Zr3S2Se4, atomically thin sheet
functional: TASK
electron affinity (EA): 4.80 eV